First-principles data

amorphous HfO2 with 6.7 OH per nm², then modified (added HF: 0.8 per nm²), recoil ejection of F from the surface, kick along the outward normal to the F atom, which has 1 F-Hf bond to the surface and lies 0.48 Å below the highest atom, 1.19 nm² cell at 0 K, one trajectory after a recoil of 8.904 eV
functional: r2SCAN molecular dynamics
remark: the fragment may still share charge with the slab where its flight was stopped; a learned potential made the glass
magnetisation integrated within the F's atomic spheres at t = 48.78 fs: 0.00 μ_B
magnetisation integrated within the F's atomic spheres at t = 57.78 fs: 0.22 μ_B

GaN(10-10), with one NH2 on each top Ga and one H on each top N, reaction NH2* + N2H4 → NHNH2* + NH3 (surface group's replacement), 0.99 nm² cell
functional: transition-state theory on ωB97M-V//r2SCAN+rVV10
remark: not checked against measurements; a lower path may exist
log k (base 10, s⁻¹) referenced to the adsorbed state, T = 300 °C: -3.7
log k (base 10, s⁻¹) referenced to the adsorbed state, T = 400 °C: -1.3

SiH2Cl2(ads) → SiH2Cl(ads) + Cl(ads) on Si-terminated Mo3Si(110) at an Cl precoverage of 8.9 nm⁻², slab cell with a surface area of 1.35 nm²
functional: rev-vdW-DF2
remark: this method missed its lab check on clean surfaces' barriers; the layer rearranges into a higher form than its reference, and a lower one may exist; DFT didn't follow the whole path
reverse activation barrier from the separately adsorbed products: 1.04 eV
transition-state energy referenced to the vapor-phase reactant: 2.68 eV

Q³ α-cristobalite SiO2(101) surface (4.9 SiOH nm⁻²), band of the Si-O stretch of OH bonded to Hf and Si (one mode per cell) at the reacting site after the step Hf-O-H* + ZrCl4 → Hf-O-ZrCl3* + HCl (earlier: HfCl4 binds at O-H and loses Cl as HCl, then H2O replaces the grafted group's Cl with OH, releasing HCl (three times)), 1.6 nm² per periodic cell
functional: PBEsol
remark: the product may have lower forms
d_avg of the bonds involved in the stretching mode: 1.694 Å